Simulation summary

AuAsF4 [Pmn21] (on the lattice of AgAsF4) was studied in GGA-PBEsol, where its mean electron effective mass equals 0.82 m_e.

PbZn<sub>7</sub>O<sub>8</sub> [P3m1] was studied in r2SCAN+rVV10, where its mean electron effective mass equals 0.63 m_e.

Sc<sub>2</sub>S<sub>2</sub>Se [Immm] was studied in GLLB-SC, where its mean electron effective mass equals 0.50 m_e.

Within GGA-PBEsol, Al3GaInP5 [R3m, No. 160] (ε_biax = +1.2% in the (0001) plane) is found to have a mean electron effective mass of 0.36 m_e.

B2Cl3I3 [P-6] was studied in PBEsol+D3(BJ), where its mean electron effective mass equals 1.87 m_e.

C7H10O5 [P1] was studied in GAM (remark: doubtful), where its mean electron effective mass equals 5.15 m_e.

C<sub>2</sub>N<sub>4</sub>O<sub>4</sub>S<sub>3</sub> [C2/c] ((001) in-plane biaxial strain of -3%, no out-of-plane cell relaxation) was studied in rVV10, where its mean electron effective mass equals 2.48 m_e.

AgZnNbO<sub>4</sub> [I-4] (+0.75% equibiaxial strain in (001)) was studied in HSE06, where its mean electron effective mass equals 0.62 m_e.

Within rev-vdW-DF2, As<sub>2</sub>SSe<sub>2</sub> [R-3m] (uniaxial ε_[11-20] = +2.4%, ε<sub>⊥</sub> = 0) (remark: doubtful: the gap is so narrow that the bands may be inverted) is found to have a mean electron effective mass of 0.11 m_e.

Within rVV10, C<sub>4</sub>H<sub>10</sub>F<sub>4</sub>SiS<sub>2</sub> [P2<sub>1</sub>/c] (using the C<sub>4</sub>H<sub>10</sub>F<sub>4</sub>GeS<sub>2</sub> cell parameters) (remark: doubtful: the cell isn't fully relaxed) is found to have a mean electron effective mass of 1.41 m_e.

Within HISS+SOC, orthorhombic BaTiO<sub>3</sub> (under +5.4% shear between [001] and [010]) is found to have a mean electron effective mass of 0.72 m_e. In the lab, BaTiO3 (P4mm) shows an electron mass of 6.5 m_e (n-type).

Tl<sub>2</sub>MnF<sub>4</sub> [I4/mmm] was studied in LDA+U, where its mean electron effective mass equals 0.45 m_e.

KAg<sub>2</sub>PCl<sub>6</sub> [R3] was studied in r²SCAN, where its mean electron effective mass equals 1.66 m_e.

V<sub>2</sub>MoO<sub>8</sub> [Cmm2] was studied in r²SCAN, where its mean electron effective mass equals 1.01 m_e.

Within r²SCAN, NaCl [R3m] is found to have a mean electron effective mass of 0.49 m_e.

beta-CsPbBr<sub>3</sub> (uniaxial ε_[001] = -3%, ε<sub>⊥</sub> = 0) was studied in r²SCAN (remark: doubtful: the result may have an error that comes from the set-up or the analysis), where its mean electron effective mass equals 0.26 m_e.